DFT results

When beta-gallium selenide is calculated with DFT-HSE06, the electronic permittivity is 6.60, the refractive index is 2.57, the birefringence is 0.347, the reflectance below the gap is 0.193 and the electronic polarisability is 7.64 Å³ per formula unit. Experiment gives it an electronic permittivity of 5.76 (hexagonal, along c). Experiment gives GaSe (phase not stated) a refractive index of 2.75 (single crystal, at 1547 nm) and a size of the birefringence of 0.35 (single crystal, approximate).
When Sr₂V₃O₉ (No. 9) is calculated with r²SCAN+U and HSE06, the electronic permittivity is 3.86, the ionic permittivity is 9.54, the refractive index is 1.96, the birefringence is 0.043, the reflectance below the gap is 0.106 and the electronic polarisability is 21.6 Å³ per formula unit.
We ran r²SCAN and r²SCAN+rVV10 on BaAg₂GeSeS₃ (No. 8) (remark: has imaginary modes) and found that its electronic permittivity is 6.35, its refractive index is 2.52, its birefringence is 0.252, its reflectance below the gap is 0.187, its electronic polarisability is 29.3 Å³ per formula unit and its highest polar longitudinal frequency is 410 cm-1.
We ran DFT-HSE06 on Ag₃NbTe₄ (No. 215) and found that its electronic permittivity is 6.70, its refractive index is 2.59, its birefringence is 0.000, its reflectance below the gap is 0.196 and its electronic polarisability is 39.8 Å³ per formula unit.
We ran r²SCAN and r²SCAN+rVV10 on AgAlSiSe4 (I-4) and found that its electronic permittivity is 6.35, its ionic permittivity is 2.21, its refractive index is 2.52, its birefringence is 0.046, its reflectance below the gap is 0.187 and its electronic polarisability is 25.9 Å³ per formula unit.
We ran DFT-HSE06 on Na2Mg(SO3)2·2H2O (P-1) and found that its electronic permittivity is 2.35, its refractive index is 1.53, its birefringence is 0.101, its reflectance below the gap is 0.044 and its electronic polarisability is 14.0 Å³ per formula unit.
When CaZr(SO₄)₃ (No. 161) is calculated with DFT-HSE06, the electronic permittivity is 2.38, the refractive index is 1.54, the birefringence is 0.005, the reflectance below the gap is 0.045 and the electronic polarisability is 20.7 Å³ per formula unit.
When phosphorus (No. 10) is calculated with r²SCAN and r²SCAN+rVV10, the electronic permittivity is 13.2, the ionic permittivity is 0.30, the refractive index is 3.63, the birefringence is 1.338, the reflectance below the gap is 0.323 and the electronic polarisability is 3.87 Å³ per formula unit. As measured, P (black phosphorus, Cmce) has a size of the birefringence of 0.245 (at 520 nm). As measured, P (yellow, I-43m) has a refractive index of 2.1442 (at 589 nm, 298 K).